We ran PBEsol on r2SCAN+rVV10 geometries on the perovskite phase of DyAlO3 (stress-free, space group Pnma, pseudocubic axes a ≤ b ≤ c) (remark: not checked against measurements) and found that its average Born effective charge of Dy along the a axis is 3.75 e, its mean Born effective charge Z*bb of Dy is 4.00 e, its mean cc component of the Born effective charge tensor of Dy is 4.00 e, its average Born effective charge of Al along the a axis is 2.94 e, its mean Born effective charge Z*bb of Al is 2.93 e and its mean cc component of the Born effective charge tensor of Al is 2.93 e.